DFT results

1. alpha-alumina, hafnium at the aluminum position adjacent to an oxygen interstitial, charge +2, C1 symmetry, local vibrational mode: the only one, mainly a stretch of O-O: r²SCAN kinetic energy distribution (KED) fraction for the O atom in the defect 0.47, fraction of the mode's kinetic energy on one O atom 1.38 Å from the defect O atom 0.46, polar angle θ of the displacement relative to c (defect O) 87 °
2. zincblende SiGe, gallium at the silicon position adjacent to phosphorus at the germanium position, an ordered alloy, charge 0, C3v symmetry, local vibrational mode: the highest of 4, 2-fold degenerate: r²SCAN kinetic energy distribution (KED) fraction for the P atom in the defect 0.32, largest single-atom fractional contribution to the mode kinetic energy among the 3 Si neighbors 2.33 Å away from the P of the defect 0.15, fraction of the mode's kinetic energy on a Si atom 2.33 Å from the defect's P atom (2nd largest fraction among 3 such atoms) 0.15, mode KE fraction on one Si at 2.33 Å from defect P (3rd highest of 3 values) 0.14
3. bixbyite yttrium oxide, nitrogen at the oxygen position adjacent to silicon at the yttrium position, charge -2, C1 symmetry, local vibrational mode: the 2nd highest of 3, mainly a stretch of O-Si: r²SCAN squared amplitude of the normalised mass-weighted eigenvector on one O atom at a distance of 1.73 Å from the defect Si 0.58, kinetic energy distribution (KED) fraction for the Si atom in the defect 0.28, angle between ⟨100⟩ and the displacement of the defect Si atom 18 °
4. 4H-silicon carbide, magnesium at the silicon position adjacent to a carbon interstitial, 4H polytype, charge -1, Cs symmetry, local vibrational mode: the only one, mainly a stretch of C-C: r²SCAN kinetic energy distribution (KED) fraction for the C atom in the defect 0.50, proportion of the vibrational mode's kinetic energy localised on one carbon atom 1.28 Å from the defect's carbon 0.49, polar angle θ of the displacement relative to c (defect C) 85 °